Calculated properties

Within r2SCAN+rVV10, an N-Ga3 dangling bond near the polar Al$_{0.25}$Ga$_{0.75}$N/SiO$_2$ interfaces (1.0 Å into the Al0.25Ga0.75N from interface 2, the N face, (000-1), of Al0.25Ga0.75N against SiO2, total charge 0, reaction: N• + H2 → N-H + H) (remark: one path at one site in one model; not checked against measurements) is found to have an E$_a$,fwd of 0.37 eV, an energy of the transition state relative to the final state of 0.87 eV and a reaction energy ΔE$_r$ (E$_{FS}$ − E$_{IS}$) of -0.51 eV.
(cyclopentadienyl)tris(dimethylamido)hafnium adsorbed on a full inhibitor layer of 1,2,4-triazole (bound by triazole → C2H3N3*; 3.8 per nm²), less one molecule per cell, on clean Ru(0001) (supercell area of 1.57 nm²) was studied in optB88-vdW//r2SCAN+rVV10 (remark: not checked against measurements), where its non-dissociative adsorption energy (negative if bound) equals -1.30 eV.
Within CCSD(T)//ωB97X-D3(BJ), the gas-phase ion-pair formation e⁻ + GaMe2(NH3) → GaMe2⁻ + NH3⁺ + e⁻ (remark: not checked against measurements) is found to have a thermochemical threshold E$_{th}$(0 K) of 9.67 eV.
Within r2SCAN+rVV10, polar orthorhombic (space group No. 29) Hf$_{0.5}$Zr$_{0.5}$O$_2$ co-substituted with Gd (6.25% of cation sites) and Ge (3.12% of cation sites) plus compensating O-site vacancies (1.56% of O sites) (0 GPa, one Zr$_{15}$Hf$_{14}$Gd$_2$GeO$_{63}$ quasirandom supercell, spatially uniform +P to −P switching, cross-plane oxygen motion through Pbcm) (remark: this method missed its lab check; real films switch at far lower fields) is found to have a theoretical intrinsic coercivity from the steepest slope of the polarization-reversal path, forward of 19.9 MV/cm and a backward-switching intrinsic E$_c$, from the steepest gradient of the energy–polarization path of 17.9 MV/cm.
O at the asymmetric 61.9° grain boundary (1 -5 5)/(-7 -1 1) (Σ17) in bcc Mo (lowest arrangement found, 1.41 solute atoms per nm²) was studied in r2SCAN + Landauer transport (remark: this method missed its lab check on pure metals' clean boundaries; the solute changed the boundary's structure), where its solute-induced increase in specific grain boundary resistance equals 0.115 fΩ m², its AR equals 1.07 fΩ m², its mean electron reflectivity seen from the (1 -5 5) grain equals 55.0 %, its mean electron reflectivity seen from the (-7 -1 1) grain equals 57.4 % and its conductance per area from the Landauer formula equals 0.5267 ×10¹⁵ S/m².
Within rev-vdW-DF2//r2SCAN+rVV10, the reaction Cl(g) → Cl(surface) on Cl-adsorbed Si(100) (θ = 1.7 Cl/nm², clean starting surface: p(2×2), buckled dimers) (cell area 1.18 nm²) (remark: r2SCAN+rVV10 missed its lab check on metals) is found to have a mean reaction energy between zero coverage and this coverage of -4.02 eV.
Within rev-vdW-DF2, atomic Cl adsorbed on Rh(211) precovered with 3.7 Cl per nm² (1.07 nm² cell) is found to have a q$_{ads}$ (Bader) of -0.38 e, an adsorption-induced work function change of 0.00 eV and a highest unscaled harmonic adsorbate frequency ω$_{max}$ of 261 cm^-1.
Within r²SCAN, wz-AlN:Ca,Zr with 8.33% Ca and 8.33% Zr as percentages of all cation sites ((0001) film, ε$_{xx}$ = ε$_{yy}$ = -3%, single SQS cell (Al$_{40}$Ca$_4$Zr$_4$N$_{48}$)) (remark: not checked against measurements) is found to have a √(C$_{33}$^D/ρ) of 10.11 km s⁻¹.